{"compound": "WTe2", "space_group": "P-6m2", "system": "ultrathin sheet, layer count 2", "method": "rVV10", "electron affinity [eV]": 3.83}